rhombohedral ScGaIn2O6 (space group R3, rhombohedral) / SevenNet-l3i5 (machine-learned potential) / formation energy -2.1 eV per atom